Simulation summary

gas-phase reaction RuBr4 → RuBr3 + Br
functional: a collision-limit estimate on CCSD(T)//PBE0-D3(BJ)
remark: not checked against measurements; the program warned about an electronic state
log10 of the upper limit to the high-pressure-limit rate constant (s⁻¹) at 200 °C: -5.3
log10 of the upper limit to the high-pressure-limit rate constant (s⁻¹) at 300 °C: -1.2
log10 of the upper limit to the high-pressure-limit rate constant (s⁻¹) at 400 °C: 1.7

β-trisilicon tetranitride, titanium-hydrogen pair (Ti_{Si}–Hᵢ), 0 charge state, S = 1/2, symmetry close to Cs
functional: DD-PBE0 on HSE06 geometries
net spin magnetization summed over all H sites: 0.01 electrons
net spin magnetization summed over all N sites: 0.07 electrons
net spin magnetization summed over all Si sites: 0.05 electrons
net spin magnetization summed over all Ti sites: 0.86 electrons

dizinc stannate in P4₁22, zinc-site gold (AuZn), Wyckoff 4c, CN = 4 (O), d_avg = 1.99 Å
functional: DD-RSH-CAM
remark: this method missed its lab check on levels
0–0 transition energy for hole capture starting from charge state -1: 3.00 eV
relaxation energy for hole capture in charge state -1: 0.86 eV
mean phonon energy of the q → q + 1 hole-capture transition with q = -1: 61 meV
Huang–Rhys factor (lower bound) for hole capture in the -1 charge state: 14.0
classical barrier for nonradiative hole capture in charge state -1: 1.33 eV
luminescence band maximum for radiative capture of a hole by the defect with charge -1: 2.14 eV

amorphous indium zinc oxide with an atomic In:Zn ratio of 1:3, O atom (neighbours Zn at 1.90 Å (which has 4 O), Zn at 1.95 Å (3 O), Zn at 2.03 Å (5 O), Zn at 2.06 Å (5 O); 3.19 Å from the defect) at an O vacancy holding one H (charge -1; as H on metal; the missing O was bonded to 1 In and 3 Zn; nearest metals Zn at 1.9 Å, Zn at 2.0 Å, Zn at 2.1 Å, In at 2.1 Å and Zn at 3.0 Å)
functional: r2SCAN
remark: not checked against measurements; a learned potential made the glass; it may ionize in a larger cell; metals trap two of the electrons, and in HSE06 such forms are almost never as stable as charge +1; without the cell's charged background, about 0.2 eV higher per unit of positive charge; with the core hole its sign may differ
initial-state O 1s binding energy relative to the average for oxygen in the defect-free film: -0.82 eV
initial-state ΔBE(O 1s) vs. the same atom without the defect: -0.67 eV

clean (110) surface of RuAl, Sn atom (bonded to 4 N, and to 2 Al and 2 Ru of the surface) of intact adsorbed Sn(NMe2)4, adsorbate coverage of 1.00 per nm²
functional: r2SCAN on r2SCAN+rVV10 geometries
remark: partly dissociated, with a bond stretched by over 18%; at best metastable, as a reacted form is lower
net Bader charge of the tin atom in the ground state: 1.38 e
final-state Bader charge of Sn, including the core-hole charge: 1.40 e
ΔN_Bader of the adsorbate (core-hole state minus ground state, overestimates charge transfer): 0.94

reaction H2* → 2 H* on Si-terminated tetragonal MoSi2(112) precovered with 16.9 F per nm², surface cell area 1.24 nm²
functional: rev-vdW-DF2
remark: this method missed its lab check on clean surfaces' barriers; the barrier may be too high, as the path starts above the reactants' lowest state; the surface itself rearranges; the layer rearranges into a higher form than its reference, and a lower one may exist; may include a further rebuilding of the surface; the saddle is mainly another motion than the bond's breaking; it binds differently on the clean surface
ΔE_TS relative to the clean surface (gas-phase reference for both): 0.56 eV

amorphous Ga-Zn oxide (Ga:Zn = 5:1), H atom (of a hydroxyl; nearest O at 0.974 and 2.14 Å; its O has Ga at 1.96 Å (which has 5 O), Ga at 2.02 Å (5 O), Ga at 2.30 Å (5 O)) at interstitial H (charge -1; as a hydroxyl; nearest metals Ga at 2.5 Å, Ga at 2.6 Å, Ga at 2.6 Å, Ga at 2.7 Å and Ga at 2.8 Å)
functional: HSE06 on r2SCAN geometries
remark: such values missed their lab check, which had only other elements; a learned potential made the glass; metals trap two of the electrons, and in HSE06 such forms are almost never as stable as charge +1
NQCC C_Q for ²H: 0.268 MHz
electric field gradient asymmetry parameter: 0.02

the 180° domain wall on (11-20) in wurtzite CuI, the armchair inversion boundary, at +3% biaxial strain across the polar axis
functional: r2SCAN
remark: not checked against measurements
wall energy: 41.9 mJ/m²
ΔE‡ for a one-step displacement of the whole domain wall, per wall area: 52.2 mJ/m²
change in polarization across the domain wall: 48.7 μC/cm²

scandium trialuminide in Pm-3m, vacancy-mediated migration of indium, replacing aluminum, with an aluminum-site vacancy as its partner
functional: PBEsol on r2SCAN geometries
remark: not checked against measurements
impurity–vacancy binding energy (positive if attractive): 0.16 eV

dissociation of adsorbed cyclo[CH(SiCl₃)CHCHCHCH] into adsorbed Cp and SiCl₃ on the Si-terminated TiSi(210) surface (lattice parameters b < c < a)
functional: rev-vdW-DF2
Si-C separation at the saddle point for the dissociating bond: 2.29 Å
modulus of the imaginary harmonic frequency of the transition structure on a rigid slab: 188 1/cm
Bader charge on the adsorbate in the transition state (net): -1.11 e
zero-point energy correction to the forward activation energy: -0.05 eV

O-site N in amorphous Ga-Zn mixed oxide ([Ga]:[Zn] = 1:2), O site, original bond lengths 1.89 Å (Ga) and 1.96, 2.01, 2.02 Å (Zn)
functional: HSE06
remark: a learned potential made the glass; not checked against measurements, and a related check on crystals missed; a single hole may be bound too weakly; one site in one model
E_c − ε(+/0): 0.74 eV
E_c − ε(0/−): 0.95 eV
ε(+/0) − E_v: 2.06 eV
ε(0/−) − E_v: 1.84 eV

copper in Fm-3m, substitutional Ru-F pair (both on Cu sites), 108-site supercell, 2.90 Å apart, on lattice sites 2.53 Å apart, sharing no host neighbours
functional: RPBE on rescaled r2SCAN geometries
remark: the same calculation in r2SCAN missed its lab check on indium's pairs in Cu and Ag
E_bind (> 0 attractive, < 0 repulsive): -0.193 eV